{"compound": "the product complex of the gas-phase silylation Pt(acac)2 + SiHCl3 → Pt(SiCl3)(acac) + Hacac", "system": "singlet; Hacac: acetylacetone (enol), acac: acetylacetonate", "method": "ωB97X-D3(BJ)", "distance between the Pt and O atoms whose bond is broken in the reaction [Å]": 2.04, "Mayer bond order for the platinum–oxygen bond that undergoes cleavage in the reaction": 0.44, "distance between the H and Si atoms whose bond is broken in the reaction [Å]": 3.65, "Mayer bond order for the hydrogen–silicon bond that undergoes cleavage in the reaction": 0.00, "platinum–silicon distance for the bond that the reaction forms [Å]": 2.24, "Mayer bond index of the Pt-Si bond that the reaction creates": 1.15}
{"compound": "the reactant complex of the gas-phase protolysis Pt(acac)2 + HN(CH3)2 → Pt(N(CH3)2)(acac) + Hacac", "system": "singlet; Hacac: acetylacetone (enol), acac: acetylacetonate", "method": "ωB97X-D3(BJ)", "distance between the Pt and O atoms whose bond is broken in the reaction [Å]": 2.00, "Mayer bond order for the platinum–oxygen bond that undergoes cleavage in the reaction": 0.57, "distance between the H and N atoms whose bond is broken in the reaction [Å]": 1.04, "Mayer bond order for the hydrogen–nitrogen bond that undergoes cleavage in the reaction": 0.89, "platinum–nitrogen distance for the bond that the reaction forms [Å]": 2.03, "Mayer bond index of the Pt-N bond that the reaction creates": 0.69}